Calculated properties

When the orthorhombic AlGaN2(100) [wurtzite (11-20)]/ferroelectric orthorhombic HfO2(210) interface is calculated with r2SCAN+rVV10, the work of separation is 2.07 J/m², the shortest distance across is 1.81 Å and the interface dipole is 0.268 eV.
When the D03 LaMg3(100)/cubic BaMoO3(100) interface is calculated with r2SCAN+rVV10, the work of separation is 2.37 J/m², the shortest distance across is 2.14 Å and the contact potential is -0.162 eV.
We ran r2SCAN+rVV10 on the orthorhombic Sc2S3(001)/tetragonal GeO2(100) interface and found that its work of separation is 0.457 J/m², its shortest distance across is 2.17 Å and its interface dipole is -0.679 eV.
When the monoclinic TaSb2(10-1)/cubic LaCd(111) interface is calculated with r2SCAN+rVV10, the work of separation is 2.24 J/m², the shortest distance across is 2.97 Å and the contact potential is 2.36 eV.
When the cubic Si(110)/inverse perovskite K3AuO(110) interface is calculated with r2SCAN+rVV10, the work of separation is 0.815 J/m², the shortest distance across is 2.38 Å and the interface dipole is 3.54 eV.
We ran r2SCAN+rVV10 on the hexagonal Mg(0001)/orthorhombic CaSnO3(100) interface (remark: this method failed a lab check: work of separation) and found that its work of separation is 2.38 J/m².
When P63/mmc Cr2AlC(10-10) on Fm-3m TiC(100) is calculated with r2SCAN+rVV10, the work of separation is 1.80 J/m², the shortest distance across is 1.94 Å and the contact potential is -0.187 eV.
We ran r2SCAN+rVV10 on the cubic TiN(100)/cubic Li2AgSb(100) interface (remark: this method failed a lab check: work of separation) and found that its work of separation is 0.992 J/m².
We ran r2SCAN+rVV10 on R-3m LaCuO2(01-12) on P4/nmm NaMgAs(001) and found that its work of separation is 0.472 J/m², its shortest distance across is 2.28 Å and its interface dipole is 0.374 eV.
When P-3m1 BaMg2P2(0001) on I-42d CuGaS2(110) is calculated with r2SCAN+rVV10, the work of separation is 0.925 J/m², the shortest distance across is 2.28 Å and the interface dipole is -1.79 eV.
We ran r2SCAN+rVV10 on the hexagonal TaB2(0001)/rhombohedral MgAl2Se4(0001) interface (remark: this method failed a lab check: work of separation) and found that its work of separation is 0.846 J/m².
When Fm-3m ZrN(100) on C2/c LuNbO4(010) is calculated with r2SCAN+rVV10 (remark: this method failed a lab check: work of separation), the work of separation is 1.19 J/m².
We ran r2SCAN+rVV10 on the hexagonal NbSe2(0001)/K2NiF4-type Ba2ZrS4(001) interface (remark: this method failed a lab check: work of separation) and found that its work of separation is 0.427 J/m².
We ran r2SCAN+rVV10 on the face-centered cubic Al(111)/cubic ZrC(100) interface and found that its work of separation is 2.15 J/m², its shortest distance across is 2.05 Å and its contact potential is -0.0492 eV.
When the defect chalcopyrite ZnIn2Se4(100)/tetragonal Cu2HgGeS4(001) interface is calculated with r2SCAN+rVV10, the work of separation is 0.331 J/m², the shortest distance across is 2.48 Å and the interface dipole is -0.475 eV.
We ran r2SCAN+rVV10 on the hexagonal V2AlC(0001)/cubic LiBr(100) interface (remark: this method failed a lab check: work of separation) and found that its work of separation is 0.761 J/m².